- PbCa4O5 [No. 79], using the Sr4PbO5 cell parameters: HSE (remark: without LO-TO splitting) highest zone-center phonon frequency 362 cm⁻¹